First-principles data

We ran r²SCAN on YRh4Cd [P63mc] and found that its net magnetization is 0.00 μB per atom.
When monoclinic AgAuSb2Te4 [C2/c, No. 15] is calculated with r²SCAN, the net magnetization is 0.00 μB per atom.
We ran r²SCAN on monoclinic Ti2N2F [C2/c, No. 15] and found that its net magnetization is 0.00 μB per atom.
We ran r²SCAN on LiFe2Ru6Al3 [Immm] and found that its net magnetization is 0.00 μB per atom.
We ran r2SCAN+rVV10 on cubic MgScS2 [Fd-3m, No. 227] and found that its net magnetization is 0.00 μB per atom.
We ran r²SCAN on monoclinic Al6As4O15 [C2/c, No. 15] and found that its net magnetization is 0.00 μB per atom.
We ran r²SCAN on cubic Hf2N [Fd-3m, No. 227] and found that its net magnetization is 0.00 μB per atom.
When tetragonal MgTi4N5 [I4/m, No. 87] is calculated with PBEsol, the net magnetization is 0.00 μB per atom.
When HgZnSi2As4 [I-4] is calculated with r²SCAN, the net magnetization is 0.00 μB per atom.
We ran r²SCAN on trigonal MgGa2N2 [P3m1, No. 156] and found that its net magnetization is 0.00 μB per atom.
When orthorhombic CaGeN2 [Pca2_1, No. 29] is calculated with r²SCAN, the net magnetization is 0.00 μB per atom.
We ran r2SCAN+rVV10 on HgSbP [P3m1] and found that its net magnetization is 0.00 μB per atom.
We ran r2SCAN+U on tetragonal Li3NbO4 [I-42m, No. 121] and found that its net magnetization is 0.00 μB per atom.
We ran HSE06 on SrTiN2 [P4/nmm] and found that its net magnetization is 0.00 μB per atom.
We ran r²SCAN on monoclinic La4Sn5Ge2 [P2/m, No. 10] and found that its net magnetization is 0.00 μB per atom.
We ran r²SCAN on hexagonal Li2Pt3 [P6_3/mmc, No. 194] and found that its net magnetization is 0.00 μB per atom.